## FeIr2Pt (I-4m2)
DFT (r2SCAN) results
3d-projected local density of states at the Fermi level per eV per iron atom: 0.52
5d-projected local density of states at the Fermi level per eV per iridium atom: 0.71
5d-projected local density of states at the Fermi level per eV per platinum atom: 0.36

## BaCoF5 (C2/m)
r2SCAN+U results
V_zz(Ba): -5.90 ×10²¹ V/m²
electric field gradient asymmetry η at the barium nucleus: 0.53
magnitude of C_Q(Ba): 33.7 MHz
highest zero-field quadrupole resonance frequency of the Ba nuclei: 17.6 MHz
V_zz(Co): 14.4 ×10²¹ V/m²
electric field gradient asymmetry η at the cobalt nucleus: 0.58

## Co3Rh4O12 (Im-3)
r2SCAN+U results
formation energy: -1.03 eV/atom

## RbKZnPb (Amm2)
DFT (r2SCAN) results
Zn–Pb nearest-neighbor distance: 2.65 Å
NN K–K separation: 3.79 Å
NN Rb–Rb separation: 3.81 Å

## MgZr (Pmmn)
DFT (r2SCAN) results
N(E_F): 0.69 per eV per atom

## Ni2Pd3O8 (C2/m)
r2SCAN+U results
44 component of the elastic stiffness tensor in Voigt notation: 80.3 GPa
55 component of the elastic stiffness tensor in Voigt notation: 58.1 GPa
66 component of the elastic stiffness tensor in Voigt notation: 42.7 GPa
15 component of the elastic stiffness tensor in Voigt notation: 30.9 GPa
25 component of the elastic stiffness tensor in Voigt notation: 0.4 GPa
35 component of the elastic stiffness tensor in Voigt notation: 19.6 GPa

## CuPtSbS3 (P212121)
DFT (r2SCAN) results
Cu–S nearest-neighbor distance: 2.26 Å
Pt–S nearest-neighbor distance: 2.32 Å
Sb–S nearest-neighbor distance: 2.56 Å

## hexagonal Na3Bi (P63/mmc)
r2SCAN+rVV10 results
energy above hull (E_hull): 0.0 meV per atom
E_coh: 1.98 eV/atom
mass per unit volume: 3.81 g/cc
E_form (SOC): -0.485 eV/atom
lab value: density 3.7 g/cm³ (X-ray density), formation enthalpy -190.5 kJ/mol